Simulation summary

Q: What does HSEsol give for CsErHgSe3 [Cmcm]?
A: The low-frequency dielectric constant is 13.1.